Calculated properties

r²SCAN+rVV10 gives a shorted VN/PbTiO₃/VN ferroelectric capacitor (tetragonal P4mm film, all layers (001)-oriented) (16 cation planes thick, ending in TiO2 below and PbO above, rock-salt VN strained to fit the film, abrupt single-domain model, at the bottom electrode) (remark: this method missed its lab check; the electrode is strained by up to 5.3%; sensitive to spin; carriers spilled into the film in r2SCAN+rVV10, so barriers and fields reflect a pinned band edge, not the interface; sensitive to the k-mesh; includes any change in the interface's bonding) an effective interfacial screening length of 0.013 Å.